| Crystal | Symmetry | System | Theory | Remark | Result |
|---|---|---|---|---|---|
| tantalum diffusion along the CSL heterointerface of Cu(111) and β-phase Si$_3$N$_4$(0001) | - | matched at 9:1 surface cells, rotated by 0°, Si3N4 strained by -0.3% and -0.3% | GGA-PBEsol | the same calculation in r2SCAN missed its lab check; an idealized interface | E$_m$(Ta_Cu–V_Cu) along [$\bar{1}$01] 1.38 eV; E$_m$(Ta_Cu–V_Cu) along [1$\bar{2}$1] 1.38 eV; migration activation energy E$_m$ of interstitial(cy) Ta parallel to [$\bar{1}$01] 1.20 eV; migration activation energy E$_m$ of interstitial(cy) Ta parallel to [1$\bar{2}$1] 1.20 eV |
| the product complex of the gas-phase ligand exchange W(CH3)F5 + Al(CH3)3 → W(CH3)2F4 + Al(CH3)2F | - | singlet | ωB97X-D3(BJ) | - | r(W–F) of the scissile bond 2.14 angstrom; Mayer bond index of the W-F bond that the reaction cleaves 0.40; r(Al–C) of the scissile bond 4.36 angstrom; Mayer bond index of the Al-C bond that the reaction cleaves 0.00; W-C bond distance (bond that forms during the reaction) 2.11 angstrom; W–C Mayer BO (bond made in the reaction) 1.08 |
| gaseous Cu(dmap)2 | - | name: bis(1-dimethylamino-2-propoxo)copper | G0W0@ωB97X-D3(BJ)//ωB97X-D3(BJ) | not checked against measurements | E$_B$ of occupied level 49 (numbered from the HOMO, degenerate levels grouped) 22.4 eV; E$_B$ of occupied level 50 (numbered from the HOMO, degenerate levels grouped) 23.2 eV; E$_B$ of occupied level 51 (numbered from the HOMO, degenerate levels grouped) 23.7 eV; E$_B$ of occupied level 52 (numbered from the HOMO, degenerate levels grouped) 28.3 eV; E$_B$ of occupied level 53 (numbered from the HOMO, degenerate levels grouped) 29.2 eV |
| monoclinic HfO$_2$ | P2$_1$/c, no. 14 | Rh$_\text{i}$ center, in its lowest form at each charge | HSE | not checked against measurements | relaxation volume of the defect with charge +2, electron chemical potential at the VBM 8.9 Å³; V$_{rel}$ (q = +2, E$_F$ = CBM) 9.0 Å³ |
| transition state of the gas-phase ligand exchange Rh(MeCp)(chd) + Al(CH3)3 → Rh(CH3)(chd) + Al(MeCp)(CH3)2 | - | singlet path, step 1 of 2; chd: 1,3-cyclohexadiene | ωB97X-D3(BJ) | - | r(Rh–C) of the scissile bond 2.20 angstrom; Mayer bond index of the Rh-C bond that the reaction cleaves 1.19; r(Al–C) of the scissile bond 2.01 angstrom; Mayer bond index of the Al-C bond that the reaction cleaves 0.92; Rh-C bond distance (bond that forms during the reaction) 2.72 angstrom; Rh–C Mayer BO (bond made in the reaction) 0.17 |
| gallium zinc oxide (amorphous, 1 Ga per 5 Zn) | - | O atom (bonded to 4 Zn at 1.92 to 2.00 Å) (the higher in coupling of 2 such), defect-free, quenched sample 7 | r²SCAN | such values missed their lab check; a learned potential made the glass | ¹⁷O quadrupolar coupling constant C_Q 4.07 MHz; electric field gradient asymmetry parameter 0.47 |
| H abstraction from the hfac ligand, Ir(hfac)(CO)$_2$* → Ir(CF$_3$C(O)CC(CF$_3$)O)(CO)$_2$* + H*, on CH$_3$-covered Ir(111) (6.2 nm⁻²) | - | 1.61 nm² cell, hfac: hexafluoroacetylacetonate | harmonic transition-state theory on r2SCAN+rVV10//rev-vdW-DF2 | the same calculation in rev-vdW-DF2 missed its lab check on clean surfaces' barriers; the barrier may be too high, as the path starts above the reactants' lowest state; may be too fast, as any rise to the separated fragments isn't counted | log10 of the rate constant of the forward reaction in s⁻¹ at 200 °C -6.8; log10 of the rate constant of the forward reaction in s⁻¹ at 300 °C -3.5; log10 of the rate constant of the forward reaction in s⁻¹ at 400 °C -1.2; log10 γ (reaction probability per gas-phase collision with the surface, no blocking by the layer, 300 °C) -2.0 |
| ZrO$_2$($\bar{1}$11) (monoclinic, clean surface) | - | ordered monolayer of the phosphonic acid C6H2F5O3P (R-PO(OH)2 → RPO3H* + H*, R = pentafluorophenyl, H* on a surface anion), 3.38 molecules per nm², 3 per cell | rev-vdW-DF2 | protons moved, so the layer isn't quite the equation's product | average number of molecule–surface bonds 2 per molecule; average adsorbate–substrate bond length d(O–Zr) 2.21 angstrom |
| bare w-ZnO(10$\bar{1}$0) | - | ordered monolayer of the carboxylic acid C7H5F9O2 (R-COOH → RCOO* + H*, R = 1H,1H,2H,2H-perfluorohexyl, H* on a surface anion), 1.99 molecules per nm², 1 per cell | optB88-vdW on rev-vdW-DF2 geometries | not checked against measurements | energy of reaction per attached molecule starting from the unfunctionalised substrate and the gas (negative if downhill) -3.36 eV |
| unpassivated (110) face of rutile-structured SnO$_2$ | - | ordered monolayer of the alcohol C8H18O (R-OH → RO* + H*, R = octyl, H* on a surface anion), 2.33 molecules per nm², 1 per cell | rev-vdW-DF2 | sensitive to the slab's thickness | tail gauche bond count 0 per cell; average number of molecule–surface bonds 1 per molecule; distance from the adsorbed molecule's O to the surface Sn it is bonded to 2.05 angstrom |
| ZrS$_2$-supported HfSSe layer (S-Hf-Se upward) in AbC CaB registry | - | sites lettered from the bottom, anions in capitals, strained to a common lattice | HSE06-D3(BJ) on r2SCAN+rVV10 geometries | not checked against measurements | electrostatic potential jump from the vacuum below to the vacuum above -19.4 mV |
| aqueous oxidation of the Si-H bond of Si(OH)3-H by peracetic acid with HF | - | 3 further explicit waters, etchant at 1 mol/L, its parts already together, an alternative to the lowest path found, multistep oxidation | ωB97M-V/C-PCM//B3LYP-D4 | this method missed its lab check | Gibbs free energy barrier at 25 °C (largest rise from the reactants or any preceding minimum) 112.0 kJ mol⁻¹ |
| reaction AlH3(N(CH3)3)* → AlH3* + N(CH3)3* on Al-terminated RuAl(100) precovered with 14.9 Al per nm² | - | 1.07 nm² cell | rev-vdW-DF2 | the layer is metastable | stretched Al-N bond length in the TS geometry (bond breaking) 3.77 angstrom; modulus of the imaginary harmonic frequency of the transition structure on a rigid slab 33 1/cm; net adsorbate charge at the transition state from Bader analysis -0.31 e; ZPE(TS) − ZPE(reactant state) -0.07 eV |
| reaction Hf(NH2)CpCl2* → HfCpCl2* + NH2* on Hf/N-terminated HfN(100) | - | - | harmonic transition-state theory on RPBE//rev-vdW-DF2 | - | log10 of the rate constant of the forward reaction in s⁻¹ at 200 °C 4.2; log10 of the rate constant of the forward reaction in s⁻¹ at 300 °C 5.8; log10 of the rate constant of the forward reaction in s⁻¹ at 400 °C 6.9; 300 °C reverse rate constant per site at unit coverages, log10(k/s⁻¹) 9.2 |
| the gas-phase dissociative electron attachment e⁻ + Sb(SiMe3)Cl2 → Sb(SiMe3)Cl⁻ + Cl | - | - | ωB97M-V//ωB97X-D3(BJ) | not checked against measurements | E$_{th}$ (thermochemical, 0 K) 1.57 eV |
| amorphous mixed oxide of indium, gallium and zinc in the atomic proportions 2:1:2 | - | O atom (bonded to 2 In and 2 Ga at 1.93 to 2.42 Å), defect-free, quenched sample 7 | r²SCAN | such values missed their lab check; a learned potential made the glass; the sign means little, as η is near 1 | ¹⁷O quadrupolar coupling constant C_Q 2.36 MHz; electric field gradient asymmetry parameter 0.90 |